Calculated properties

Crystal & Space group & Functional & Remark & Result \\
\hline
chalcopyrite ZnSnSb2 (100)/cubic MgSe (100) interface & - & r²SCAN+rVV10 with HSE06 band edges & - & valence band lineup (film measured from the substrate) 0.951 eV; conduction band lineup (film measured from the substrate) -1.22 eV \\
F-43m LiZnN(110) on F-43m BAs(110) & - & r²SCAN+rVV10 with HSE06 band edges & - & valence band lineup (film measured from the substrate) -1.92 eV; conduction band lineup (film measured from the substrate) -1.77 eV \\
P-6m2 WC(11-20) on Pmc21 ScAlN2(100) [wurtzite (11-20)], fit 2 & - & r²SCAN+rVV10 & - & shortest film–substrate distance 2.18 Å; interface dipole potential 0.257 eV \\
V4C3 & Cmmm & DFT-r2SCAN & - & incompressibility 257 GPa \\
cubic NiAl (110)/tetragonal SrAu2O4 (110) Schottky contact & - & r²SCAN+rVV10 with HSE06 band edges & this method failed a lab check: a barrier's change between two metals on one substrate & Schottky barrier Φ_n 0.931 eV; Schottky barrier Φ_p 2.20 eV \\
PtTe/single-layer antimonene contact & - & r²SCAN+rVV10 with HSE06 band edges & this method failed a lab check: a barrier's change between two contacts, against spectra & Schottky barrier Φ_n 1.09 eV; Schottky barrier Φ_p 0.376 eV \\
cubic GaSb (110)/orthorhombic GeS (100) interface & - & r²SCAN+rVV10 with HSE06 band edges & - & valence band lineup (film measured from the substrate) 0.459 eV; conduction band lineup (film measured from the substrate) -0.615 eV \\
orthorhombic Ba2ZnAs2 (110)/cubic Si (111) interface & - & r²SCAN+rVV10 with HSE06 band edges & - & valence band lineup (film measured from the substrate) 0.230 eV; conduction band lineup (film measured from the substrate) 0.231 eV \\
monoclinic SrBi2O4 (100) on top of L-Mg2NF (001) & - & r²SCAN+rVV10 & - & work of separation W_sep 0.505 J/m²; shortest film–substrate distance 2.10 Å; interface dipole potential -0.667 eV \\
junction between AlGaAs (62.5% Al) and Al0.25Ga0.75As0.375P0.625 (substrate: GaAs(001)) & - & HSE06+SOC & - & conduction band lineup (second layer measured from the first layer) -0.136 eV; valence band lineup (first layer measured from the second layer) -0.0427 eV; computed band gap of the first layer 1.95 eV; computed band gap of the second layer 1.78 eV \\
P-6m2 GaSe(0001) on Cmc21 K2Se3(110) & - & r²SCAN+rVV10 with HSE06 band edges & - & valence band lineup (film measured from the substrate) -0.518 eV; conduction band lineup (film measured from the substrate) -0.221 eV \\
trigonal Sb2Te (0001) on top of trigonal SrZn2As2 (0001) & - & r²SCAN+rVV10 & this method failed a lab check: work of separation & work of separation W_sep 0.605 J/m² \\
cubic CdTe (110) on top of tetragonal PbTiO3 (100) & - & r²SCAN+rVV10 & - & work of separation W_sep 0.411 J/m²; shortest film–substrate distance 2.24 Å; interface dipole potential 0.668 eV \\
Ti3Nb on an a-HfO2 substrate & - & r²SCAN with HSE06 band edges & a learned potential made the glass; doubtful & Schottky barrier Φ_p 4.25 eV \\
bcc V (100) on top of rocksaline MgMoN2 (10-10), lattice match 4 & - & r²SCAN+rVV10 & this method failed a lab check: work of separation & work of separation W_sep 3.05 J/m² \\
Mg2NiO3 (magnesium nickel oxide) & Immm & r²SCAN+rVV10 & - & cell volume per atom 9.1 Å3/atom \\